Calculated properties

Task: estimate the one-shot HSE06 on r2SCAN+rVV10 orbitals and geometries result for a T-phase (P42/nmc) Hf<sub>0.5</sub>Zr<sub>0.5</sub>O<sub>2</sub> (100) film with 8 layers of metal ions and vacuum on both sides (indexing cell: 3.6 × 3.6 × 5.2 Å, cation order: alternating Hf/Zr planes, HCl coverage: 3 per 37 Å² cell on each face) (remark: not checked against measurements; the bare film is only metastable).
Answer: reaction energy per HCl taken up by the bare film (negative if exothermic) -1.406 eV

Q: What does LDA on r2SCAN+rVV10 geometries give for a free-standing (101) film of 8 cation layers cut from polar orthorhombic (Pca21) HfO2 (polar axis c, with 1 HCl taken up on each face per 36 Å² cell) (remark: not checked against measurements; includes the effect of the field from its faces' net charge; the bare film is only metastable; it may have no barrier to the lower form; only metastable)?
A: The reaction energy per HCl taken up by the bare film (negative if exothermic) is -2.906 eV.

Q: What does PBEsol on r2SCAN+rVV10 geometries give for a T-phase (P42/nmc) ZrO<sub>2</sub> (110) film with 6 layers of metal ions and vacuum on both sides (top and bottom surfaces each with 1 HF added per 26 Å², Miller indices of the 3.6 × 3.6 × 5.2 Å cell) (remark: not checked against measurements; the bare film is only metastable; it may have no barrier to the lower form; only metastable)?
A: The reaction energy per HF taken up by the bare film (negative if exothermic) is -2.186 eV.